Computed values

[DD-PBE0 on HSE06 geometries] cassiterite (tin dioxide), Sn-site Tc, charge 0, spin 3/2, about D2h symmetry, nucleus: O with 1 Tc at 2.02 Å and 2 Sn at 2.07 Å, 2.02 Å from the atom with the most spin, mean of 4 alike: ¹⁷O hyperfine coupling (A_xx + A_yy + A_zz)/3 = 0.16 MHz, axial component of the ¹⁷O hyperfine tensor, (A∥ − A_iso)/2 = -2.91 MHz, electric quadrupole interaction constant eQV_zz/h of O-17 = 6.18 MHz, atomic spin population (Voronoi partitioning) = 0.078 electrons
[HISS] vacancy on the Si sublattice near the nitrided SiO2/4H-SiC interface on the polar faces, 3.8 Å into the 4H-SiC from interface 2, the C face, (000-1), of 4H-SiC against nitrided SiO2, at a site bonded to 4 C (remark: one site in one model; the same calculation in HSE06 missed its lab check): effective electron correlation energy, U_eff, of the defect in charge state -2 = 0.45 eV, effective electron correlation energy, U_eff, of the defect in charge state -3 = 0.64 eV
[transition-state theory with Eckart tunneling on r²SCAN-D4//ωB97X-D3(BJ)] gas-phase protolysis Si(CH3)3(N(CH3)2) + CH3SH → Si(CH3)2(N(CH3)2)(SCH3) + CH4 (remark: the same calculation in ωB97M-V missed its lab check on rates): log10 rate constant (cm3 molecule-1 s-1, 100 °C, high-P limit) = -41.2, log10 rate constant (cm3 molecule-1 s-1, 200 °C, high-P limit) = -35.8, log10 rate constant (cm3 molecule-1 s-1, 300 °C, high-P limit) = -32.2, log10 rate constant (cm3 molecule-1 s-1, 400 °C, high-P limit) = -29.7
[r²SCAN+rVV10] a shorted capacitor of wurtzite Zn0.67Mg0.33O (0001) between Ni-ended NiAl(001) electrodes, 8 cation planes thick, ordered alloy with zigzag chains of the rarer cation, CsCl-type NiAl strained to fit the film, abrupt single-domain model (remark: this method missed its lab check; a band edge is near the Fermi level in r2SCAN+rVV10, so carriers may spill into the film; includes any change in the interface's bonding): n-type SBH difference between polarization states (away from minus toward the electrode) = -0.45 eV, effective charge-screening length l_eff = -0.023 Å
[rev-vdW-DF2 with HSE06 band edges] MgZnSe2 (P-4m2), Br on Se's site, an ordered alloy, with the pure elements as reservoirs (remark: not checked against measurements): defect formation enthalpy with the Fermi energy at midgap = 0.00 eV, defect charge state q (E_F at midgap) = 1 e
[HSE06 ΔSCF on r²SCAN+rVV10 geometries] hydroxylated monoclinic HfO2(-111) surface (2.3 terminal OH/nm², 2.3 bridging OH/nm²), surface Hf atom (bonded to 6 O, and to O of the adsorbate; 1.5 Å below the adsorbate-free surface's top heavy atom; one of 2 alike) beside intact adsorbed Hf(OtBu)4, coverage 0.57 per nm² (remark: its lab check passed, but had no case like this; its calibration, in a metal, may not carry over; less sure for a transition metal in a compound): BE(Hf 4f7/2) relative to E_vac of the surface prior to adsorption (single-line experimental calibration) = 21.31 eV
[binary-encounter-Bethe (BEB) theory on G0W0 levels//ωB97X-D3(BJ)] gaseous InF(OH), name: fluoro(hydroxo)indium (remark: not checked against measurements): total ionization cross section at an incident electron energy of 10 eV = 0.0434 Å², total ionization cross section at an incident electron energy of 12 eV = 0.208 Å², total ionization cross section at an incident electron energy of 15 eV = 0.872 Å², total ionization cross section at an incident electron energy of 20 eV = 2.27 Å², total ionization cross section at an incident electron energy of 30 eV = 4.31 Å², total ionization cross section at an incident electron energy of 50 eV = 6.55 Å²
[ωB97M-V/SMD//B3LYP-D4 with 12 explicit outer waters plus a DLPNO-CCSD(T) correction found without them] ligand-exchange equilibrium [Sn(NH2OH)(H2O)4]²⁺ + NH2OH ⇌ [Sn(NH2OH)2(H2O)2]²⁺ + 2 H2O in water, ligand, in any protonation state: hydroxylamine (remark: the same calculation in ωB97M-V/SMD missed its lab check; the method's mean absolute error on like measurements is 2.3 log units): log10 of the stability constant at 25 °C = 5.8
[transition-state theory on HSE06-D3(BJ)//r²SCAN+rVV10] Ge(111), with one H on each top Ge atom, etch step (*Ge)SiF3 + HF(g) + H2O(g) → *GeH + H2O(g) + SiF4(g) (HF breaking the last Si-Ge back bond, with H2O as the proton's relay), 1.25 nm² cell (remark: r2SCAN+rVV10 missed its lab check on barriers; other bonds change too): log10 of the rate constant in s⁻¹ for passage from the adsorbed state through the TS at 25 °C = -8.1, log10 of the rate constant in s⁻¹ for passage from the adsorbed state through the TS at 250 °C = 0.0, log10 of the rate constant in s⁻¹ for passage from the adsorbed state through the TS at 600 °C = 4.3
[LAK on r²SCAN geometries] amorphous InGaZnO4 of low density (5.53 g/cm³), O atom (bonded to 2 In and 1 Ga; 2.59 Å from the defect) at interstitial H (charge +1; as a hydroxyl; nearest metals In at 2.5 Å, In at 2.6 Å, Ga at 2.9 Å, In at 3.2 Å and In at 3.5 Å) (remark: such values missed their lab check; a learned potential made the glass): C_Q (e²qQ/h) of ¹⁷O = 4.12 MHz
[r²SCAN-D4/SMD//B3LYP-D4] reaction of aqueous HF plus H3O⁺ that breaks the Ge–N bond in a GeF3-NH2 cluster representing the oxidized surface of germanium nitride, 3 further explicit waters, etchant at 1 mol/L, its parts already together, associative path (remark: this method missed its lab check; in ωB97M-V/SMD it lies below a neighboring minimum, so is no barrier from that side): relative free energy of the second transition structure (H transfer) at 25 °C, with the sum of the isolated reactants set to zero = -20.7 kJ/mol
[DFT (r2SCAN)] layered hexagonal (held flat) AlN with Be on 8.33% of the cation sites and Sn on 8.33% of the cation sites, stress-free, one quasi-random Al40Be4Sn4N48 cell (remark: not checked against measurements): a-axis length = 3.286 Å, c-axis lattice parameter = 4.288 Å